First-principles data

With r2SCAN, we obtain for the (31-1) surface of U2Cr2C3 [C2/m] a work function Φ of 3.2 eV.
Calculations on Mg2VO3 [#164] with HSE06 yield a theoretical smallest direct band-gap energy Eg,dir of 3.48 eV.
Calculations on KNaLiP7 [#61] with HSE06 yield a theoretical band gap of 3.1 eV.
Experimentally, Y2W3O12 (Pbcn) has a density of 4.4 g/cm³. With r2SCAN, we obtain for orthorhombic yttrium tungstate [#60] a volumetric mass density of 4.27 g/cm³, a formation energy with respect to competing phases of 17 meV atom⁻¹ and a crystal binding energy relative to isolated atoms of 6.74 eV per atom.
With r²SCAN with the gap of HSE06, with independent particles, we obtain for CdZn2Se2Br2 [#115] an Im(ñ) of the film at 193 nm of 1.18 and a 193 nm refractive index (RI) of the film of 2.51.
Experiment gives SnTe (Fm-3m) a formation enthalpy of -14.5 kcal/mol (298 K). With HSEsol, we obtain for stannous telluride [#186] an E_form of -0.3 eV per atom.
Calculations on MgSnSb2 [#122] (temperature: 300) with r²SCAN+rVV10 yield a c-axis lattice thermal conductivity at 300 K from the Boltzmann transport equation with r2SCAN of 8.00 W m-1 K-1.
Calculations on a (331)-oriented ordered Cd0.875Zn0.125Te surface [#216] with r²SCAN+rVV10 yield a surface energy σ of 0.5 J/m2.